DFT results

Compound & Symmetry & Case & Theory & Remark & Result \\
\hline
Th2SbO2I & P4mm & - & r²SCAN & doubtful: it relaxed to a cell whose proportions differ from the given one's by over 8% & frequency of the lowest Γ-point optical mode (negative values denote imaginary frequencies) 57.51 cm⁻¹ \\
Pt2Ni2GeSi3 & Pm & - & GGA-PBEsol & - & volume 13.7 Å³ per atom \\
theta-tantalum mononitride & No. 187 & (0001)-plane biaxial strain: +3%, cell clamped out of plane & GGA-PBE & without LO-TO splitting & highest-frequency Γ mode without LO–TO splitting 472 cm⁻¹ \\
InGaSe$_2$ & - & ultrathin sheet, uniaxial strain of +3.2% parallel to the shortest primitive vector & GGA-PBE & doubtful & VBM depth below vacuum 5.81 eV \\